| Formula | Space group | Case | Method | Remark | Energy of substitution [eV] |
|---|---|---|---|---|---|
| TiS | P-6m2, #187 | Te substituting for S (TeS), 1 out of 27 | HSE06 hybrid DFT | - | 3.00 |
| ordered VPtS0.5Se3.5 | Pm, #6 | I substituting for Se (I_Se) (site 2 of 7), 1 out of 14 | r2SCAN meta-GGA | doubtful: it includes the strain energy of another functional's geometry | -0.07 |
| Pt6AuGa | P4/mmm, #123 | Hg substituting for Au (HgAu), 1 out of 4 | r2SCAN+SOC | doubtful: it includes the strain energy of another functional's geometry | -0.13 |
| CoAl4 | I4/mmm, #139 | Ga substituting for Al (GaAl) (12-fold site), 1 out of 36 | optB86b-vdW | doubtful: it includes the strain energy of another functional's geometry | 0.06 |
| Pd9AgSn2 | P4/mmm, #123 | Cu substituting for Pd (CuPd) (site 2 of 4), 1 out of 18 | HSE06 hybrid DFT | - | 0.14 |
| orthorhombic PtSi | Pnma, #62 | Mg substituting for Si (MgSi), 1 out of 16 | DFT (PBEsol) | - | -0.56 |
| La3CSb | Pm-3m, #221 | Y substituting for La (YLa), 1 out of 24 | r2SCAN+SOC | - | 0.01 |
| ordered In0.375Ga0.625Se0.5S0.5 | P1, #1 | P substituting for S (PS) (site 2 of 4), 1 out of 8 | DFT-LDA | doubtful: it includes the strain energy of another functional's geometry | 1.88 |
| Sr3Sn2O7 | Cmcm | Rb substituting for Sr (5-fold site), 1 in 6 | WC | doubtful: it includes the strain energy of another functional's geometry | 4.97 |
| Mg2CoSn | P63/mmc | Sb substituting for Sn, 1 in 8 | HSE06 hybrid DFT | doubtful: it includes the strain energy of another functional's geometry | -0.68 |
| Y4IrTe3 | Cmmm | Lu substituting for Y (next to 2 Ir and 4 Te), 1 in 16 | optB88-vdW | doubtful: it includes the strain energy of another functional's geometry | 0.32 |
| La4GeTe3 | Cmmm, #65 | As substituting for Ge (AsGe), 1 out of 4 | r2SCAN meta-GGA | - | -1.35 |
| ordered Hf0.5Zr0.5SSe | - | Te substituting for S (TeS) (next to 2 Hf and 1 Zr) in a sheet, 1 out of 12 | r2SCAN meta-GGA | - | 1.24 |
| RuIr2Co | I-4m2, #119 | Ag substituting for Ir (AgIr) (site 1 of 2), 1 out of 16 | DFT (PBEsol) | doubtful | 1.83 |
| ordered InAs0.625Sb0.375 | Pm, #6 | Ga substituting for In (GaIn) (site 8 of 8), 1 out of 16 | SevenNet-0+D3(BJ) (machine-learned potential) | - | -0.16 |
| ScInGaN3 | P3m1, #156 | Cd substituting for Sc (CdSc) (site 2 of 2), 1 out of 6 | r2SCAN meta-GGA | - | 6.08 |
| Pt5PdCu6 | P2/m, #10 | Al substituting for Pt (AlPt) (next to 8 Cu and 4 Pt), 1 out of 10 | GAM | doubtful: it includes the strain energy of another functional's geometry | -1.58 |
| ordered TiTa0.5Nb0.5N2 | I4/mmm, #139 | S substituting for N (SN) (next to 1 Nb, 1 Ta and 4 Ti), 1 out of 20 | PET-MAD-S 1.6 (machine-learned potential) | - | 1.87 |
| Ta2WGe6 | C222 | Bi substituting for Ge (next to 5 Ge, 2 Ta and 3 W), 1 in 24 | DFT-LDA | doubtful: it includes the strain energy of another functional's geometry | 2.48 |
| Co2Al5 | P6_3/mmc, #194 | Cu substituting for Co (CuCo) (6-fold site), 1 out of 8 | DFT (PBEsol) | - | 1.46 |
| Sc3Rh2In4 | P-6, #174 | Ga substituting for In (GaIn) (12-fold site), 1 out of 12 | optB88-vdW | doubtful: it includes the strain energy of another functional's geometry | -0.37 |
| La2Cu2O5 | Pbam | Zr substituting for Cu, 1 in 8 | DFT (PBEsol) | - | -6.06 |
| Pd2Si | P31m | Sn substituting for Si (site 2 of 2), 1 in 9 | DFT (PBEsol) | - | 0.59 |
| Ti10Ga3As3 | P-62m | Hf substituting for Ti (next to 2 As, 3 Ga and 10 Ti), 1 in 20 | HSE06 hybrid DFT | - | -0.10 |
| Nb3WAl2C2 | P3m1, #156 | P substituting for C (PC) (next to 6 Nb), 1 out of 8 | mBEEF | doubtful: it includes the strain energy of another functional's geometry | 1.82 |
| Hf3V2Se9Te | P3m1, #156 | Ga substituting for vanadium (Ga_V) (next to 6 Se), 1 out of 6 | rVV10 | - | 0.93 |
| SnGe6S3Te4 | Cm, #8 | I substituting for S (IS) (next to 3 Ge), 1 out of 6 | r2SCAN meta-GGA | doubtful: it includes the strain energy of another functional's geometry | 0.85 |
| Y8BTe4Se3 | R-3m, #166 | P substituting for Te (PTe) (site 1 of 2), 1 out of 8 | HSE06 hybrid DFT | - | 0.95 |
| Mg3Y3Ir2Zn | P31m, #157 | La substituting for Y (LaY), 1 out of 9 | r2SCAN+rVV10 | doubtful: it includes the strain energy of another functional's geometry | 0.19 |
| ordered Cs2.5K0.5Bi | P-6m2, #187 | Na substituting for K (NaK), 1 out of 4 | HSE06 hybrid DFT | - | 0.20 |
| MgV2O4 | I4_1/amd, #141 | Nb substituting for vanadium (Nb_V), 1 out of 8 | HSE06 hybrid DFT | doubtful: it includes the strain energy of another functional's geometry | 1.41 |
| Bi2Te3-type In2Te3 | - | Cd substituting for In (CdIn), 1 out of 14 | DFT-LDA | doubtful: it includes the strain energy of another functional's geometry | 0.33 |